Calculated properties

| Crystal | Case | Theory | Remark | Result |
|---|---|---|---|---|
| Bi at the Σ5 (001) twist grain boundary in bcc Mo | one solute atom per 0.99 nm² | PBEsol | only its sign in r2SCAN was checked against measurements | free-surface minus interface segregation energy per solute atom (Rice-Wang, negative = embrittling), with the solute at its as-cleaved surface site -2.38 eV |
| Sb impurity at the (10-11) symmetric tilt boundary with [1-210] tilt axis in hexagonal close-packed Ru | 0.66 nm² per solute atom | RPBE | only its sign in r2SCAN was checked against measurements | free-surface minus interface segregation energy per solute atom (Rice-Wang, negative = embrittling), with the solute at its as-cleaved surface site -2.48 eV |
| Cu Σ5 (001) twist GB (fcc) with H | 0.64 nm² per solute atom | RPBE | only its sign in r2SCAN was checked against measurements | Δ(2γ_int) per solute atom in the Rice-Wang model, solute at its most stable site on either fracture surface (negative = embrittling) -0.39 eV |